Calculations on Cu4 Mg1 S3 Te2 (space group R3m) with DFT (LDA) yield a density of states within about 0.2 eV of the Fermi level of 0.686 states/eV per atom. With LAK, we obtain for Hf2 Mo1 (space group Cmcm) (+2% strain along the [010] axis, no transverse cell relaxation) a density of states within about 0.2 eV of the Fermi level of 1.059 states/eV per atom. With DFT-HSE06, we obtain for Ag1 Al2 Cu2 (space group Cm) a density of states within about 0.2 eV of the Fermi level of 0.155 states/eV per atom. Calculations on Cu1 Mg2 Ta1 (space group I4/mmm) with DFT-r2SCAN yield a density of states within about 0.2 eV of the Fermi level of 0.537 states/eV per atom.